| formula | case | functional | remark | result |
|---|---|---|---|---|
| O adatom defect in free-standing monolayer MoS2 (2H phase) | - | DFT-HSE06 | such sites, shapes and spins missed their lab check | μ_spin, net, at charge 0 0.0 μ_B; d(O–S) to the nearest neighbour at q = 0 1.46 Å; height of the O atom above the outermost atomic plane (q = 0) 1.37 Å; Bader partial charge on the O atom, cell charge 0 -1.25 e |
| oxygen vacancy near the a-Al2O3/a-SiO2 interface | d = 4.4 Å from interface 1 into a-Al2O3, local coordination 3 × Al | DFT-HSE06 | one site in one model | M_tot (spin) for charge state +1 1 μ_B; shortest Al-Al distance across the vacancy in charge state +1 3.08 Å; Hirshfeld spin on the main spin-bearing atom, Al, q = +1 0.35 μ_B |
| O vacancy with added H near the amorphous HfO2/amorphous In2O3 interface | distance from interface 1 into the amorphous In2O3: 0.6 Å | DFT-HSE06 | one site in one model; the passivant doesn't stay bonded at the defect | M_tot (spin) for charge state +3 0.00 μ_B; minimum bond length at the H atom (H–O bond), charge state +3 0.978 Å; IAO partial charge on H (charge state +3) 0.39 e |
| Cu_Ga-H complex near the a-Al2O3/a-InGaZnO4 interface | distance from interface 1 into the amorphous InGaZnO4: 1.9 Å | DFT-HSE06 | one site in one model | M_tot (spin) for charge state 0 1 μ_B; Hirshfeld spin on the main spin-bearing atom, Cu, q = 0 0.72 μ_B |
| V_O near the orthorhombic Hf0.5Zr0.5O2(100)/amorphous SiO2 interface | d = 5.7 Å from interface 1 into a-SiO2, local coordination 2 × Si | DFT-HSE06 | one site in one model | M_tot (spin) for charge state +1 1 μ_B; shortest Si-Si distance across the vacancy in charge state +1 4.82 Å; Hirshfeld spin on the main spin-bearing atom, Si, q = +1 0.67 μ_B |
| C on Si's site near the interface of nitrided SiO2 on 4H-SiC(11-20) | 2.3 Å into the 4H-SiC from interface 2, at a site bonded to 3 C + 1 N | DFT-HSE06 | one site in one model | M_tot (spin) for charge state 0 0.00 μ_B; minimum bond length at the C atom (C–N bond), charge state 0 1.557 Å; IAO partial charge on C (charge state 0) 0.19 e |
| O vacancy with added N near the amorphous Al2O3/amorphous InGa3Zn2O8 interface | distance from interface 2 into the amorphous InGa3Zn2O8: 0.8 Å | DFT-HSE06 | one site in one model | M_tot (spin) for charge state +1 0.00 μ_B; minimum bond length at the N atom (N–O bond), charge state +1 1.544 Å; IAO partial charge on N (charge state +1) -0.58 e |
| an O vacancy near the interface of HfO2/SiO2 on Si(110) | 0.6 Å into the amorphous SiO2 from interface 2, the first interface of SiO2 with HfO2, at a site bonded to 2 Hf + 1 Si | DFT-HSE06 | one site in one model | M_tot (spin) for charge state +1 1 μ_B; d_min(Si-Hf) across the vacancy, q = +1 3.58 Å; Hirshfeld spin on the main spin-bearing atom, Hf, q = +1 0.31 μ_B |